DFT results

| Formula | Case | Functional | Remark | 0 K thermochemical threshold energy [eV] |
|---|---|---|---|---|
| gas-phase dissociative electron attachment e⁻ + Ag(CNMe) → Ag⁻ + CNMe | CNMe: methyl isocyanide | ωB97M-V//ωB97X-D3(BJ) | not checked against measurements | -0.84 |
| the gas-phase ion-pair formation e⁻ + H2S2 → SH⁺ + SH⁻ + e⁻ | parent molecule: disulfane | r2SCAN-D4//ωB97X-D3(BJ) | not checked against measurements | 10.79 |
| gas-phase EI fragmentation pathway TiCl3(O2CH) + e⁻ → TiCl2(O2CH) + Cl⁺ + 2e⁻ | - | PBE0-D3(BJ)//ωB97X-D3(BJ) | not checked against measurements | 16.17 |
| gas-phase ion-pair formation e⁻ + Ta(NEt2)3 → Ta(NEt2)2⁺ (rearranged) + NEt2⁻ + e⁻ | - | B2GP-PLYP-D3(BJ)//ωB97X-D3(BJ) | not checked against measurements; a ground state's spin is unsure | 8.61 |
| gas-phase ion-pair formation e⁻ + Me-amd → CH3NC(CH3)NCH2⁺ + H⁻ + e⁻ | parent molecule: the neutral radical of the N,N'-dimethylacetamidinato ligand | ωB97M-V//ωB97X-D3(BJ) | not checked against measurements | 9.34 |
| dissociative attachment process e + OsOCl4 → Cl⁻ + OsOCl3 in the gas phase | - | B2GP-PLYP-D3(BJ)//ωB97X-D3(BJ) | not checked against measurements | -0.99 |
| F-atom loss on electron ionization of gaseous SiH2FBr (products: SiH2Br⁺ + F + 2 e⁻) | - | B2GP-PLYP-D3(BJ)//ωB97X-D3(BJ) | not checked against measurements | 14.19 |
| gas-phase dissociative ionization e⁻ + SiCl3(OSiMe3) → SiCl2(OSiMe3) + Cl⁺ + 2 e⁻ | - | r2SCAN-D4//ωB97X-D3(BJ) | not checked against measurements | 17.73 |
| the gas-phase dissociative electron attachment e⁻ + Mo(PH3) → Mo⁻ + PH3 | - | B2GP-PLYP-D3(BJ)//ωB97X-D3(BJ) | not checked against measurements; a species has a lower, rearranged form | -0.32 |
| gas-phase electron-impact dissociative ionization e + Fe(C4H6)(CO) → Fe(C4H6)⁺ + CO + 2e | ligand: butadiene | PBE0-D3(BJ)//ωB97X-D3(BJ) | not checked against measurements | 8.14 |
| gas-phase dissociative ionization e⁻ + TaCl4(NHMe) → TaCl4 + NHMe⁺ (rearranged) + 2 e⁻ | - | ωB97M-V//ωB97X-D3(BJ) | not checked against measurements | 9.30 |
| Cl-atom loss on electron ionization of gaseous C2H3Cl (products: C2H3⁺ + Cl + 2 e⁻) | parent molecule: chloroethylene | CCSD(T)//ωB97X-D3(BJ) | - | 12.61 |
| the gas-phase dissociative ionization e⁻ + ZrH(NHMe)3 → Zr(NHMe)3⁺ + H + 2 e⁻ | - | B2GP-PLYP-D3(BJ)//ωB97X-D3(BJ) | not checked against measurements | 8.44 |
| gas-phase dissociative electron attachment e⁻ + n-C3F7OCF=CF2 → CF3CFCF2OCFCF2⁻ (rearranged) + F | parent molecule: perfluoro(propyl vinyl ether) | B2GP-PLYP-D3(BJ)//ωB97X-D3(BJ) | not checked against measurements | 1.38 |
| dissociative attachment process e + TeCl(NCO) → Cl⁻ + Te(NCO) in the gas phase | - | r2SCAN-D4//ωB97X-D3(BJ) | not checked against measurements | -1.00 |
| ion-pair production in the gas phase (e + AsOCl3 → AsOCl2⁺ + Cl⁻ + e) | - | PBE0-D3(BJ)//ωB97X-D3(BJ) | not checked against measurements | 8.93 |
| gas-phase dissociative electron attachment e⁻ + AlMe2(nBu) → AlMe2 + nBu⁻ | - | ωB97M-V//ωB97X-D3(BJ) | not checked against measurements | 3.49 |
| the gas-phase dissociative ionization e⁻ + GaHBr2 → GaHBr⁺ + Br + 2 e⁻ | - | B2GP-PLYP-D3(BJ)//ωB97X-D3(BJ) | not checked against measurements | 11.08 |
| the gas-phase dissociative ionization e⁻ + BrNO → NO + Br⁺ + 2 e⁻ | - | PBE0-D3(BJ)//ωB97X-D3(BJ) | not checked against measurements | 12.99 |
| the gas-phase dissociative ionization e⁻ + BMe2(iPr) → BMe2⁺ + iPr + 2 e⁻ | - | ωB97M-V//ωB97X-D3(BJ) | not checked against measurements | 9.99 |
| gas-phase dissociative ionization e⁻ + MeOCH2CH2OMe → CH3OCHCH2OCH3⁺ + H + 2 e⁻ | parent molecule: 1,2-dimethoxyethane | ωB97M-V//ωB97X-D3(BJ) | - | 10.28 |
| I-atom loss on electron ionization of gaseous GaFI (products: GaF⁺ + I + 2 e⁻) | - | CCSD(T)//ωB97X-D3(BJ) | not checked against measurements | 11.27 |
| gas-phase EI fragmentation pathway TaOF2 + e⁻ → TaOF + F⁺ + 2e⁻ | - | CCSD(T)//ωB97X-D3(BJ) | not checked against measurements | 23.97 |
| the gas-phase dissociative electron attachment e⁻ + SiBrI2 → SiBrI + I⁻ | - | PBE0-D3(BJ)//ωB97X-D3(BJ) | not checked against measurements | -1.25 |